First-principles data

compound & system & functional & remark & result \\
\hline
a Ga vacancy near the interface of Si3N4 on the polar faces of Al0.25Ga0.75N & 3.9 Å into the Al0.25Ga0.75N from interface 2, the N face, (000-1), of Al0.25Ga0.75N against Si3N4, at a site bonded to 4 N & TASK & one site in one model; a nearby site is lower; a lower state of another sort isn't counted; the same calculation in HSE06 missed its lab check & transition level above valence band of Al0.25Ga0.75N (0/-1) 1.17 eV \\
near-interface O_i at the Al$_{0.25}$Ga$_{0.75}$N(0001)/Al$_{2}$O$_{3}$ interface & 0.5 Å into the Al0.25Ga0.75N from interface 1, the Ga face, (0001), of Al0.25Ga0.75N against Al2O3, bonded to 1 Al + 3 Ga at charge +2, bonded to 1 Al + 2 Ga at charge -2 & TASK & one site in one model; a metastable level in HSE06; includes a wider rearrangement of the stack; its depth differs with its charge; the same calculation in HSE06 missed its lab check & transition level above valence band of Al0.25Ga0.75N (0/-1) 2.44 eV \\
a Ga vacancy near the interface of SiO2 on the polar faces of Al0.25Ga0.75N & 0.8 Å into the Al0.25Ga0.75N from interface 1, the metal face, (0001), of Al0.25Ga0.75N against SiO2, at a site bonded to 3 N + 1 O & TASK & one site in one model; the defect moves or rebonds away from this site; includes a wider rearrangement of the stack; not converged with the cell's size; the same calculation in HSE06 missed its lab check & transition level above valence band of Al0.25Ga0.75N (+3/+2) 1.36 eV \\